First-principles data

Formula & Symmetry & Case & Theory & Remark & Result \\
\hline
Ge(100)-(2×1):H,OH with one of each on every dimer and all OH along the same edge of the row & - & C atom (in C9H24HfN3; bonded to 3 H and N; one of 3 alike) of the adsorbed product of the step O-H* + Hf(NEtMe)4 → O-Hf(NEtMe)3* + HNEtMe, coverage 0.78 per nm² & PBEsol ΔSCF on r²SCAN+rVV10 geometries & not checked against measurements; the product may have lower forms & C 1s core-level shift (CLS) vs. C bonded to 3 H and N in gas-phase TEMAH, averaged over 4 such atoms -0.35 eV \\
clean monoclinic HfO2(-111) slab & - & C atom (bonded to 2 C and 2 Co) of intact adsorbed dicobalt hexacarbonyl tert-butylacetylene, coverage 0.76 per nm² & HSE06 ΔSCF on r²SCAN+rVV10 geometries & not checked against measurements; at best metastable, as a reacted form is lower; less sure, as electrons probably drifted into a level that the hole pulls down & core-level C 1s binding-energy shift (relative to C bonded to 2 C and 2 Co in gaseous CCTBA) -1.12 eV \\
SiO2 on 4H-SiC(0001) and (000-1) & - & C atom (bonded to 1 H at 1.09 Å and 3 Si at 1.85 to 1.86 Å; bonded to the added H; 3.9 Å into the 4H-SiC from the interface at the Si face (0001) of 4H-SiC) at a Si vacancy with added 2 H (charge -1; spin moment 1 μB; 3.4 Å into the 4H-SiC from the interface at the Si face (0001) of 4H-SiC) in a stack & HSE06 ΔSCF & atoms' shifts narrowly missed their lab check; one small model of the interface; the mean of any spin-split line & C 1s BE shift vs. the same atom without the defect -0.52 eV \\
(101) surface of α-cristobalite SiO2 with a single-silanol density of 4.9 nm⁻² & - & C atom (in C5H7CuO2; bonded to H and 2 C) of the adsorbed product of the step O-H* + Cu(acac)2 → O-Cu(acac)* + Hacac, coverage 0.61 per nm² & r²SCAN ΔSCF on r²SCAN+rVV10 geometries & not checked against measurements; the product may have lower forms & ΔE_B(C 1s) relative to C bound to 4 H in CH4(g) -0.62 eV; ΔBE_initial(C 1s) vs. C bonded to 4 H in CH4(g) 1.44 eV; screening contribution to the C 1s binding energy shift with respect to C bound to 4 H atoms in gaseous CH4 -2.06 eV \\
Si0.5Ge0.5(100) with all dimers as OH–Si–Ge–H, alternating in orientation along the row & - & C atom (in C2H5Zn; bonded to 2 H, C and Zn) of the adsorbed product of the step O-H* + ZnEt2 → O-ZnEt* + C2H6, coverage 0.82 per nm² & HSE06 ΔSCF on r²SCAN+rVV10 geometries & not checked against measurements; one random arrangement of the alloy; the product may have lower forms & carbon 1s core-level binding energy shift relative to C with 2 H, C and Zn neighbours in gaseous diethylzinc -0.53 eV \\
hydroxylated monoclinic ZrO2(001), with 7.5 bridging OH per nm² & - & C atom (in C6H16HfN2; bonded to 3 H and N; one of 2 alike) of the adsorbed product of the step O-H* + O-Hf(NEtMe)3* → (O)2Hf(NEtMe)2* + HNEtMe (earlier: Hf(NEtMe)4 binds at O-H and loses NEtMe as HNEtMe), coverage 0.93 per nm² & PBEsol ΔSCF on r²SCAN+rVV10 geometries & not checked against measurements; the product may have lower forms & C 1s core-level shift (CLS) vs. C bonded to 3 H and N in gas-phase TEMAH, averaged over 4 such atoms -0.13 eV \\
clean Si(111) 2×2, adatom/rest-atom reconstructed & - & C atom (in C2H4O2; bonded to 3 H and C) of reacted acetic acid (inserted into a surface Si-Si bond), coverage 0.65 per nm² & r²SCAN ΔSCF on r²SCAN+rVV10 geometries & not checked against measurements; the real surface's full reconstruction is left out; other products may be lower & C 1s core-electron binding energy shift (ΔCEBE) relative to C bound to 3 H and C in an isolated AcOH molecule -2.59 eV; initial-state C 1s binding energy shift with respect to C bound to 3 H and another C in gaseous AcOH -0.40 eV; relaxation contribution to the C 1s chemical shift, referenced to carbon bonded to 3 H and one C in the free AcOH molecule -2.19 eV \\
clean AlN(10-10) surface & - & C atom (bonded to 2 H and C, and to Al of the surface) of intact adsorbed AlEt3, coverage 1.08 per nm² & HSE06 ΔSCF on r²SCAN+rVV10 geometries & not checked against measurements; partly dissociated, with a bond stretched by over 18%; at best metastable, as a reacted form is lower & C 1s core-level shift vs. C bonded to 2 H, C and Al in gas-phase Al(C2H5)3 -0.16 eV \\
Ir(111)-(2×2)-O (θ = 1/4, fcc sites) & - & C atom (bonded to 3 H and N; one of 4 alike) of intact adsorbed SiH2(NMe2)2, coverage 0.98 per nm² & PBEsol ΔSCF on r²SCAN+rVV10 geometries & not checked against measurements; at best metastable, as a reacted form is lower & core-level C 1s binding-energy shift (relative to C bonded to 3 H and N in gaseous SiH2(NMe2)2, after adding the adsorbate-free surface's work function) -0.30 eV \\
clean (0001) surface of cobalt & - & C atom (bonded to 3 H and C; one of 2 alike) of intact adsorbed acetylacetone (enol), coverage 1.19 per nm² & RPBE ΔSCF on r²SCAN+rVV10 geometries & not checked against measurements & core-level C 1s binding-energy shift (relative to C bonded to 3 H and C in gaseous Hacac, a mean over 2 such atoms, after adding the adsorbate-free surface's work function) -1.59 eV \\
fluorinated bixbyite-type Y2O3(111) with 3.1 F atoms/nm² in bridge sites & - & C atom (in C5HF6O2; bonded to O and 2 C; one of 2 alike) of reacted hexafluoroacetylacetone (enol) (split into C5HF6O2 (on Y) and H (on O)), coverage 0.52 per nm² & PBEsol ΔSCF on r²SCAN+rVV10 geometries & not checked against measurements; other products may be lower; less sure, as electrons probably drifted into a level that the hole pulls down & core-level C 1s binding-energy shift (relative to C bonded to O and 2 C in gaseous Hhfac, a mean over 2 such atoms) -1.97 eV \\
hydroxylated wurtzite ZnO(0001), with 5.6 bridging OH per nm² & - & C atom (bonded to H and 2 O, and to O of the surface) of intact adsorbed HCOOH, coverage 0.92 per nm² & PBEsol ΔSCF on r²SCAN+rVV10 geometries & not checked against measurements; the slab has an unscreened polarization field; at best metastable, as a reacted form is lower; a bond of the surface opens & ΔBE(C 1s) vs. C bonded to H and 2 O in HCOOH(g) -3.34 eV \\
Ru(0001) slab with an ordered (2×2) overlayer of O adatoms in threefold hcp positions (¼ monolayer) & - & C atom (bonded to H and 2 C; one of 3 alike) of intact adsorbed pyridine, coverage 0.99 per nm² & PBEsol ΔSCF on r²SCAN+rVV10 geometries & not checked against measurements & core-level C 1s binding-energy shift (relative to C bonded to H and 2 C in gaseous pyridine, a mean over 3 such atoms, after adding the adsorbate-free surface's work function) -0.88 eV \\
corundum (Al2O3) & - & C-La pair (C_Al–La_Al), charge +1, atom: C with 3 O at 1.29 to 1.30 Å and 1 La at 3.26 Å, part of the defect & r²SCAN ΔSCF & such values missed their lab check; less sure, as charge may have moved towards the hole & C 1s core-level binding energy shift relative to substitutional C on the Al site in charge state +1 -0.13 eV; core-hole screening contribution to the C 1s binding-energy shift with respect to substitutional C_Al with charge +1 -0.11 eV \\
C & Fd-3m & S on C's site next to S on C's site, charge -2, atom: C with 2 C at 1.44 to 1.47 Å and 2 S at 1.67 to 1.94 Å, 1.5 Å from the defect & PBEsol ΔSCF on r²SCAN geometries & such values missed their lab check; one k-point can split like atoms by about 0.3 eV & C 1s XPS chemical shift relative to the defect-free host -4.32 eV \\
clean C54-TiSi2(001) & - & C atom (bonded to H, O and 2 C; one of 4 alike) of intact adsorbed Ti(OiPr)4, coverage 0.64 per nm² & r²SCAN ΔSCF on r²SCAN+rVV10 geometries & not checked against measurements; the thin slab distorts; the surface is metastable, as it has a lower form & core-level C 1s binding-energy shift (relative to C bonded to H, O and 2 C in gaseous Ti(OiPr)4, after adding the adsorbate-free surface's work function) -1.56 eV; initial-state part of the C 1s shift (relative to C bonded to H, O and 2 C in gaseous Ti(OiPr)4, after adding the adsorbate-free surface's work function) 0.42 eV; final-state (screening) part of the C 1s shift (relative to C bonded to H, O and 2 C in gaseous Ti(OiPr)4, after adding the adsorbate-free surface's work function) -1.98 eV \\
hydroxylated bixbyite In2O3(111), with 3.4 bridging OH per nm² & - & C atom (bonded to H and 2 O, and to O of the surface) of intact adsorbed HCOOH, coverage 0.56 per nm² & r²SCAN ΔSCF on r²SCAN+rVV10 geometries & not checked against measurements; at best metastable, as a reacted form is lower & ΔBE(C 1s) vs. C bonded to H and 2 O in HCOOH(g) -2.82 eV; initial-state effect on the carbon 1s binding-energy shift with respect to C bound to H and 2 O in gas-phase HCOOH -0.53 eV; final-state effect on the C 1s BE shift, referenced to C bonded to H and 2 O in the gas-phase HCOOH molecule -2.29 eV \\
clean rutile TiO2(110) & - & C atom (in C3H9Si; bonded to 3 H and Si; C-Si 1.86 Å; one of 2 alike) of the adsorbed product of the step SiMe3(NMe2) → SiMe3* + NMe2*, coverage 0.87 per nm² & r²SCAN ΔSCF on r²SCAN+rVV10 geometries & not checked against measurements; the product may have lower forms & C 1s core-electron binding energy (CEBE) relative to that of C with 3 H and one Si as bonded neighbours in the free Me3SiNMe2 molecule -0.16 eV \\
clean (100) surface of copper & - & C atom (in CO; bonded to O, and to 4 Cu of the surface) of reacted Mo(CO)6 (split into C5MoO5 (on Cu) and CO (on Cu)), coverage 0.99 per nm² & r²SCAN ΔSCF on r²SCAN+rVV10 geometries & not checked against measurements; other products may be lower & C 1s core-level shift (work function of the adsorbate-free surface added) with respect to C bound to O and Mo in gaseous molybdenum hexacarbonyl -3.42 eV; initial-state part of the C 1s shift (relative to C bonded to O and Mo in gaseous hexacarbonylmolybdenum, after adding the adsorbate-free surface's work function) -0.12 eV; final-state (screening) part of the C 1s shift (relative to C bonded to O and Mo in gaseous hexacarbonylmolybdenum, after adding the adsorbate-free surface's work function) -3.30 eV \\
hydroxylated rutile SnO2(110), with 4.7 terminal OH and 4.7 bridging OH per nm² & - & C atom (in C2H6Al; bonded to 3 H and Al; one of 2 alike) of the adsorbed product of the step O-H* + AlMe3 → O-AlMe2* + CH4, coverage 0.78 per nm² & HSE06 ΔSCF on r²SCAN+rVV10 geometries & not checked against measurements; the product may have lower forms & C 1s core-level shift (CLS) referenced to C coordinated by 3 H and Al in the free AlMe3 molecule -1.39 eV \\
bare Ta(110) & - & C atom (in C10H8Mg; bonded to H and 2 C, and to 3 Ta of the surface) of reacted MgCp2 (split into C10H8Mg (on Ta) and 2 × H (on Ta)), coverage 0.81 per nm² & RPBE ΔSCF on r²SCAN+rVV10 geometries & not checked against measurements; other products may be lower & core-level C 1s binding-energy shift (relative to C bonded to H, 2 C and Mg in gaseous MgCp2, after adding the adsorbate-free surface's work function) -0.55 eV \\
a-Si3N4 with 4.3 NH2/nm² and 4.3 NH/nm² & - & C atom (in C11H20O2; bonded to 2 C and O) of reacted 2,2,6,6-tetramethyl-3,5-heptanedione (enol) (inserted into a surface Si-N bond), coverage 0.43 per nm² & r²SCAN ΔSCF on r²SCAN+rVV10 geometries & not checked against measurements; one small patch, and a learned potential made the glass; the surface is metastable, as it has a lower form; other products may be lower & core-level C 1s binding-energy shift (relative to C bonded to O and 2 C in gaseous Hthd, 1.32, 1.37 and 1.51 Å from its heavy neighbours) -2.07 eV; initial-state part of the C 1s shift (relative to C bonded to O and 2 C in gaseous Hthd, 1.32, 1.37 and 1.51 Å from its heavy neighbours) -1.20 eV; final-state (screening) part of the C 1s shift (relative to C bonded to O and 2 C in gaseous Hthd, 1.32, 1.37 and 1.51 Å from its heavy neighbours) -0.87 eV \\
clean (111) surface of rhodium & - & C atom (in C5H7O2; bonded to H and 2 C, and to Rh of the surface) of the adsorbed product of the step Cu(acac)2 → Cu(acac)* + acac*, coverage 1.01 per nm² & PBEsol ΔSCF on r²SCAN+rVV10 geometries & not checked against measurements; the product may have lower forms & work-function-corrected C 1s binding energy shift vs. C with 4 bonded H neighbours in CH4 vapour (Φ of the adsorbate-free surface added) -1.58 eV \\
amorphous InGaZnO4 with 6.9 OH groups/nm² & - & C atom (in a molecule with no bond to the surface; bonded to H, 2 C and Co; one of 5 alike) of intact adsorbed CoCp(CO)2, coverage 0.86 per nm² & HSE06 ΔSCF on r²SCAN+rVV10 geometries & not checked against measurements; one small patch, and a learned potential made the glass; the surface is metastable, as it has a lower form & core-level C 1s binding-energy shift (relative to C bonded to H, 2 C and Co in gaseous CoCp(CO)2) -0.56 eV \\